Calculated properties

Q: What does r²SCAN give for RuIn3 in P42/mnm (+1.2% biaxial strain in the (110) plane)?
A: The perpendicular strain ε⊥ along the (110) normal is -0.781 %.